DFT results

W in Im-3m, in shear on (001) along [100], other stresses relaxed | DFT-r2SCAN | stiffness of the softest long-wavelength acoustic mode at a shear strain of 23.7% 6.6 GPa
Al in Fm-3m, in shear on (110) along [001], other stresses relaxed | DFT-r2SCAN (remark: past the first instability in r2SCAN) | stiffness of the softest long-wavelength acoustic mode at a shear strain of 21% 6.2 GPa | stiffness of the softest long-wavelength acoustic mode at a shear strain of 24.5% 0.1 GPa | stiffness of the softest long-wavelength acoustic mode at a shear strain of 28% -6.4 GPa
RuAl in Pm-3m, under a constant hydrostatic pressure of 8 GPa, in shear on (110) along [001], other stresses relaxed, stress and strain counted from the hydrostatic state | DFT-r2SCAN (remark: run without spin, though a magnetic state lies lower at the highest stress) | stiffness of the softest long-wavelength acoustic mode at a shear strain of 14% 65.1 GPa | stiffness of the softest long-wavelength acoustic mode at a shear strain of 17.5% 45.7 GPa
Al₂O₃ in R3̄c, corundum structure, equibiaxial tensile strain in the (0001) plane, out-of-plane stress relaxed | DFT-r2SCAN | minimum acoustic tensor eigenvalue ρv² under 10% biaxial strain 57.4 GPa | minimum acoustic tensor eigenvalue ρv² under 14% biaxial strain 15.9 GPa
Ge in Fd3̄m, stretched along [100], otherwise unconstrained | DFT-r2SCAN | effective elastic modulus of the slowest sound wave at tensile strain ε = 22.5% 10.2 GPa
Ru in P6₃/mmc, strained along the (0001) plane normal, no lateral cell relaxation | DFT-r2SCAN (remark: past the first instability in r2SCAN) | effective elastic modulus of the slowest sound wave at tensile strain ε = 9% 106.5 GPa | effective elastic modulus of the slowest sound wave at tensile strain ε = 15% 53.8 GPa
Ta in Im3̄m, stretched along [110], otherwise unconstrained | DFT-r2SCAN | effective elastic modulus of the slowest sound wave at tensile strain ε = 7.5% 21.1 GPa
GaAs in F4̄3m, strained along the (111) plane normal, no lateral cell relaxation | DFT-r2SCAN (remark: past the first instability in r2SCAN) | effective elastic modulus of the slowest sound wave at tensile strain ε = 15% -6.8 GPa
WSi2 in I4/mmm, C11b structure, under a constant hydrostatic pressure of 8 GPa, in tension along [100], other stresses relaxed, stress and strain counted from the hydrostatic state | DFT-r2SCAN | effective elastic modulus of the slowest sound wave at tensile strain ε = 10% 123.3 GPa | effective elastic modulus of the slowest sound wave at tensile strain ε = 12.5% 98.9 GPa
CaF2 in Fm-3m, fluorite-type structure, in shear on (001) along [100], other stresses relaxed | DFT-r2SCAN (remark: past the first instability in r2SCAN) | stiffness of the softest long-wavelength acoustic mode at a shear strain of 24.5% 5.8 GPa | stiffness of the softest long-wavelength acoustic mode at a shear strain of 28% -0.6 GPa | stiffness of the softest long-wavelength acoustic mode at a shear strain of 31.5% -7.6 GPa | stiffness of the softest long-wavelength acoustic mode at a shear strain of 35% -14.8 GPa
Si in Fd3̄m, sheared along [1̄1̄2] on (111), cell otherwise free to relax | DFT-r2SCAN | stiffness of the softest long-wavelength acoustic mode at a shear strain of 14% 27.1 GPa | stiffness of the softest long-wavelength acoustic mode at a shear strain of 21% 10.0 GPa